Simulation summary

Q: What does MS-PBEl give for V2KBr3Cl3 in #8 (remark: doubtful: it includes the strain energy of another functional's geometry)?
A: The E_f is -1.42 eV atom⁻¹.

Task: estimate the optB86b-vdW result for the Cd_In defect in HInO2 in #198 (1/8 substitution) (remark: doubtful: it includes the strain energy of another functional's geometry).
Answer: energy of substitution 2.94 eV